Calculated properties

Ba8Zr7TaO24 (Pm-3m) | r²SCAN0 | net magnetization: 0.02 μ_B/atom
(101̄2) La₂BaTe₃ surface (P3̄m1) | r²SCAN+rVV10 | work function φ: 2.55 eV
Ag₃SbSe₄ (I4̄2m) | HSE06+D3 | calculated smallest direct gap: 0.64 eV | calculated energy gap including spin-orbit interaction: 0.55 eV | ρ_calc: 5.98 g/cc | energy above the lowest-energy combination of other phases: 60 meV per atom
Si₃As₄ (P4̄3m) | r²SCAN | shear modulus: 46 GPa | E-modulus: 113 GPa
CuZn7Sn8As16 (I-4), (103) surface | r²SCAN | surface energy γ: 0.76 J/m²
GdTl (P4/mmm) | r²SCAN | ρ_calc: 10.95 g/cc | energy above the lowest-energy combination of other phases: -66 meV per atom | cohesive energy E_c: 3.53 eV per atom | DOS(E_F): 0.62 per eV per atom
(112̄0) Co₃Zr₇ surface (P6₃mc), no spin | r²SCAN | surface energy γ: 1.81 J/m²
ordered MgTe₀.₂₅Se₀.₇₅ (R3m) | r²SCAN | bulk modulus B: 46 GPa
MgB2C2 (Pnnm) | r²SCAN+rVV10 | calculated bandgap energy: 1.52 eV
(103) Fe₂CeSi₂ surface (I4/mmm) | r²SCAN | work function φ: 3.65 eV
tristrontium aluminate (Sr₃Al₂O₆) (I4/mmm) | DD-RSH-CAM | bandgap calculated with the DD-RSH-CAM functional: 5.33 eV [experimental value: Sr3Al2O6 (Pa-3): band gap = 6.3 eV]
CZTSe (Cu₂ZnSnSe₄) (I4̄2m) | r²SCAN+rVV10 | equilibrium crystal shape (ECS) elongation: 1 | flatness of the Wulff construction: 1.238 | area fraction of the dominant facet family in the Wulff shape: 27 % | weighted surface energy of the Wulff shape: 0.57 J/m² | formation energy E_f of 5 nm NPs: -0.355 eV per atom | degree of sphericity of the equilibrium crystal habit: 0.95